According to r2SCAN meta-GGA, Cu2 Pd4 Si1 Y1 (R-3m) (+1.5% biaxial strain in the (0001) plane) has an a-axis lattice constant of 4.443 Å, a c-axis lattice parameter of 21.65 Å, a crystallographic density Dx of 9.014 g cm⁻³, an average nearest-neighbour interatomic distance of 2.534 Å, a shortest Si nearest-neighbour distance of 2.310 Å and a longest Si bond length in the first coordination shell of 2.657 Å.
According to PBEsol+DMFT, Mo1 S1 Se3 Sn1 (Pm) has a highest long-lived on-site d-electron moment in the paramagnetic (PM) phase of 0.376 μ_B, a largest instantaneous d-electron local moment of 1.871 μ_B and a QP mass enhancement of 1.222.
According to SCAN, Hf3NbO8 (P-4m2) (remark: doubtful: it includes the strain energy of another functional's geometry) has an E_form of -3.52 eV/atom.
At the r2SCAN meta-GGA level, Al1 Co2 Cu2 Ti3 (Pmm2) shows a computed bandgap of 0.00 eV.
According to r2SCAN+SOC, As1 La3 S1 (P21/m) has a near-Fermi-level density of states (DOS, window half-width ≈ 0.2 eV) of 0.872 states/eV per atom.
At the DFT (PBEsol) level, Mg1 Pb4 Se4 Te1 (R3m) (remark: doubtful: the gap is so narrow that the bands may be inverted) shows a hole effective mass mh* harmonically averaged over directions of 0.107 m_e.
According to DFT (PBEsol), Ti1 V5 (P-3m1) has a near-Fermi-level density of states (DOS, window half-width ≈ 0.2 eV) of 1.769 states/eV per atom.
According to r2SCAN+D3(BJ)-ATM, In1 Sr1 (R-3m) (started as R-3m) has a V/N of 35.8 Å³ per atom.
At the DFT (PBEsol) level, KMnBiCl6 (P312) (spins alternating (10-11) planes) shows a maximum spin magnetic moment on a single atom of 4.406 μ_B and a ΔE vs. FM start of -1.58 meV per Mn atom.
According to r2SCAN meta-GGA, Al12 Nb1 Ti3 (Im-3m) has a V/N of 15.5 Å³ per atom.
According to HSE06 hybrid DFT, Ge1 Pd1 Pt1 Si1 (P4mm) has a softest optical mode frequency at q = 0 (negative if unstable) of 112.3 cm⁻¹.
According to DFT (PBEsol), Ni4 U1 Zn1 (F-43m) (+0.8% biaxial strain in the (001) plane) has a computed bandgap of 0.00 eV.
According to DFT (PBEsol), As2 In6 N3 Sb1 (Cm) has a near-Fermi-level density of states (DOS, window half-width ≈ 0.4 eV) of 0.111 states/eV per atom.
At the DFT-LDA level, Be1 Hg2 Te3 (Cmc21) shows a V/N of 28.5 Å³ per atom.
According to r2SCAN+D3(BJ), C4H10Br2CuN10 (P-1) (at 8 GPa) (remark: without LO-TO splitting) has a highest optical phonon frequency at Γ of 3399 cm⁻¹.
According to DFT (PBEsol), Co1 Fe2 Ni3 Pt2 (Pmmm) has a longest Pt bond length in the first coordination shell of 2.584 Å.
According to HSE06+D3(BJ), Pt1 S4 V1 (Cm) (spins parallel) has a maximum spin magnetic moment on a single atom of 1.218 μ_B.
According to HSE06 hybrid DFT, Mo2 Ta2 W3 (R-3m) (+1% biaxial strain in the (0001) plane) has a V/N of 16.3 Å³ per atom.
According to HSE06 hybrid DFT, KNaPH (P3m1) (-1.5% uniaxial strain along [11-20]) has a mean ε_trans of 0.383 %.
According to GW (G₀W₀@r2SCAN), As2 Ba2 Hg1 (Cmc21) (-0.8% biaxial strain in the (001) plane) has a computed bandgap of 0.55 eV.
At the DFT (PBEsol) level, tantalum(V) nitride (Ta3N5) (Cmcm) (-3% uniaxial strain along [100]) (remark: doubtful) shows a hole effective mass mh* harmonically averaged over directions of 0.501 m_e.
According to HSE06 hybrid DFT, Ag1 W1 Zr2 (P4/mmm) (remark: doubtful: it includes the strain energy of another functional's geometry) has an E_form of 0.04 eV/atom.
At the HSE06 hybrid DFT level, ordered Sr0.5Ca0.5Pt3Ga2 (P6/mmm) shows a V/N of 18.1 Å³ per atom.
At the r2SCAN meta-GGA level, Hg5 Se4 Sn1 Te2 (Pmm2) shows a near-Fermi-level density of states (DOS, window half-width ≈ 0.4 eV) of 0.430 states/eV per atom.